Computed values

Crystal	Space group	Method	Volume [Å³ per atom]
tetragonal Be2CuGaSe4	I-42m	PBEsol	19
NaLi2YSb2	P-3m1	SCAN	23